Calculations on CrVWO6 (#163) with r2SCAN+U yield a magnitude of the O quadrupole coupling constant of 2.61 MHz and a highest pure quadrupole resonance frequency of oxygen of 0.703 MHz.
Calculations on CaAg2Te2 (#164) with r2SCAN + SOC yield a spin-orbit split-off energy of 0.66 eV, a VB spin splitting of 0.00 meV, a k-linear spin-splitting coefficient of the valence band of 0.00 eV Å, a spin splitting of the conduction band of 0.00 meV and a conduction-band spin-splitting constant α of 0.00 eV Å.
Calculations on CaYBi (#139) with r2SCAN+rVV10 yield a magnitude of the Y spin magnetic moment with spin-orbit coupling of 0.42 μ_B and a total spin moment M_spin with spin–orbit coupling (SOC) of 0.73 μB per formula unit.
With r2SCAN+U, we obtain for FePdTeO6 (C2) a b-axis hole mass m_h,b of 12 m_0 and a m*_h (11° off [101]) of 30 m_0.
With DFT (r2SCAN), we obtain for MgRhPt2 (Cmmm) a K_0 of 209 GPa.
With DFT (r2SCAN), we obtain for Mg2PaOsO8 (#65) a closest Os–O contact distance of 1.81 Å, a closest Pa–O contact distance of 2.01 Å and a closest Mg–O contact distance of 2.04 Å.
With DFT (r2SCAN), we obtain for Gd3CdAlS7 (#173) a formation energy of -1.84 eV atom⁻¹.
With DFT (r2SCAN), we obtain for MgInRhO4 (#91) an electric field gradient V_zz at Mg of -0.043 ×10²¹ V/m², an electric field gradient asymmetry η at the magnesium nucleus of 0.39, a magnitude of the Mg quadrupole coupling constant of 0.208 MHz, a highest pure quadrupole resonance frequency of magnesium of 0.061 MHz, an electric field gradient V_zz at In of -3.20 ×10²¹ V/m² and an electric field gradient asymmetry η at the indium nucleus of 0.42.
Calculations on ZnInGa5 (P4/mmm) with DFT (r2SCAN) yield an electronic DOS at the Fermi energy of 0.34 per eV per atom.
With r2SCAN+rVV10, we obtain for K2Ca2US6 (#12) a volume per atom of 27.6 Å3/atom.
With DFT (r2SCAN), we obtain for LiEu2Si3 (#12) a shortest Si–Si bond length of 2.34 Å, a closest Li–Si contact distance of 2.53 Å, a closest Li–Eu contact distance of 3.06 Å and a closest Eu–Si contact distance of 3.14 Å.
Calculations on ScCo2AlC (#63) with DFT (r2SCAN) yield an electronic DOS at the Fermi energy of 0.56 per eV per atom.